First-principles data

In-Zn-O in the amorphous phase (In:Zn at. ratio 1:5), O atom (bonded to 1 In and 3 Zn; 3.28 Å from the defect) at an O vacancy (charge 0; the missing O was bonded to 3 In; nearest metals In at 1.8 Å, In at 1.9 Å, In at 2.3 Å, Zn at 3.1 Å and Zn at 3.2 Å) by HSE06 on r2SCAN geometries (remark: such values missed their lab check; a learned potential made the glass) → quadrupole coupling C_Q of ¹⁷O 0.67 MHz
TiN(100) (clean surface), reaction Ru(dmbd)(CO)3 → Ru(CO)3* + dmbd* (Ru(dmbd)(CO)3 = tricarbonyl(2,3-dimethylbutadiene)ruthenium) at a full inhibitor layer of trimethoxy(propyl)silane (bound by Si(nPr)(OMe)3 → SiC5H13O2* + CH3O*; 1.7 per nm²), less one molecule per cell,, 1.78 nm² cell by optB88-vdW//r2SCAN+rVV10 (remark: not checked against measurements; an unconfirmed saddle) → transition-state energy (relative to the separated reactants) -0.52 eV, activation barrier (from the adsorbed state) 1.06 eV, shift of the transition-state energy by the inhibitor (inhibited less uninhibited surface, each at its best site) 0.41 eV
iridium adatom layer on the IrAl(110) surface exposing both aluminum and iridium, 1.02 nm² cell by RPBE//rev-vdW-DF2 (remark: not checked against measurements; lies above a mixture of thinner and denser layers in rev-vdW-DF2) → mean formation energy per adsorbate (3.9 per nm², against Ir(s)) 1.06 eV, mean formation energy per adsorbate (5.9 per nm², against Ir(s)) 0.99 eV, mean formation energy per adsorbate (7.8 per nm², against Ir(s)) 0.72 eV, mean formation energy per adsorbate (9.8 per nm², against Ir(s)) 0.63 eV, mean formation energy per adsorbate (11.7 per nm², against Ir(s)) 0.48 eV, mean formation energy per adsorbate (13.7 per nm², against Ir(s)) 0.38 eV
H-covered Si(001)-2×1, reaction GeH4(g) + H* → GeH3* + H2(g) (exchange with a surface group; the molecule's Ge atom gives one of its own H atoms to the leaving group, and takes the surface's) at a surface Si atom, 2.36 nm² cell by transition-state theory on rev-vdW-DF2//r2SCAN+rVV10 (remark: not checked against measurements) → log10 of the rate of crossing the barrier in s⁻¹ (from the gas at 1 Torr, per free site, 400 °C) -8.2, log10 of the rate of crossing the barrier in s⁻¹ (from the gas at 1 Torr, per free site, 600 °C) -5.1, log10 of the rate of crossing the barrier in s⁻¹ (from the gas at 1 Torr, per free site, 800 °C) -3.1, log10 of the rate of crossing the barrier in s⁻¹ (from the gas at 1 Torr, per free site, 1000 °C) -1.7
cubic Al [Fm-3m], in shear on (110) along [1-10], other stresses relaxed by RPBE (remark: past the first instability in r2SCAN) → true shear stress (at 21% shear strain) 5.00 GPa, true shear stress (at 22.8% shear strain) 4.94 GPa, true shear stress (at 24.5% shear strain) 4.40 GPa
Ta substituting for one Si atom at a depth of 1.5 Å in Si-terminated IrSi(011), axes b < a < c by rev-vdW-DF2 (remark: this method missed its lab check on pure metals; a whole plane shifted sideways, so it may depend on the slab's size) → substitution energy (Ta taken from solid Ta, Si returned to solid Si) 1.00 eV
GaAl7N8 [Cm], In on Al's site, an ordered alloy, on the 2a site with 4 N neighbours at a mean 1.90 Å by DFT-HSE06 → distance from the In atom to its nearest neighbour, N (charge 0) 2.09 Å, displacement of the In atom from the lattice site (charge 0) 0.01 Å
P21/c monoclinic Hf0.5Zr0.5O2 with 3.12% Gd and 3.12% Sc cation-site substitution and 1.56% compensating O-site vacancies, stress-free, one quasi-random Hf15Zr15GdScO63 cell by HSE06 on r2SCAN+rVV10 geometries (remark: not checked against measurements; 4f levels left out) → highest filled level relative to the polar Pca21 phase's (aligned at the anions) -0.03 eV, lowest empty level relative to the polar Pca21 phase's (aligned at the anions) 0.31 eV
gas-phase ion-pair formation e⁻ + Sn(O)Me2 → SnMe2⁺ + O⁻ + e⁻ by B2GP-PLYP-D3(BJ)//ωB97X-D3(BJ) (remark: not checked against measurements) → thermochemical threshold energy at 0 K 9.95 eV
reactant complex of the gas-phase abstraction Ru(chd)(CO)3 + CH3 → Ru(cyclo[CH2CHCHCHCHCH])(CO)3 + CH4, doublet; chd: 1,3-cyclohexadiene by ωB97X-D3(BJ) → entropy at 298 K and 1 bar relative to the separated reactants -93.9 J/(mol K), total Hirshfeld charge on the first reactant's atoms -0.01 e, net spin population on the first reactant's atoms 0.04
brookite TiO2 alloyed with Hf on the Ti sublattice (5 Hf per 8 formula units), one quasi-random cell, stress-free by HSE06 on r2SCAN+rVV10 geometries (remark: the same calculation in r2SCAN+rVV10 missed its lab check; these methods wrongly put other TiO2 phases below rutile; the brookite cell's phonons weren't tested) → energy relative to the rutile phase -28.0 meV per formula unit
amorphous indium gallium zinc oxide with an atomic ratio of In:Ga:Zn = 5:1:6, O atom (neighbours Ga at 1.91 Å (which has 4 O), Zn at 2.01 Å (4 O), In at 2.26 Å (5 O), In at 2.28 Å (5 O); 2.14 Å from the defect) at an O vacancy (charge +2; the missing O was bonded to 1 In, 1 Ga and 2 Zn; nearest metals Zn at 2.0 Å, Ga at 2.1 Å, In at 2.3 Å, Zn at 2.8 Å and Zn at 3.0 Å), 1 eV broadening, energy scale calibrated to ZnO's measured peak by r2SCAN with a full core hole (remark: such values missed their lab check; a learned potential made the glass) → onset of the O K-edge absorption (where the cross-section reaches 0.25 Mb) 531.87 eV, centroid of the O K-edge absorption (over 528 to 548 eV) 538.39 eV, peak energy of the O K-edge absorption (1st of 2 peaks) 534.1 eV, peak energy of the O K-edge absorption (2nd of 2 peaks) 538.8 eV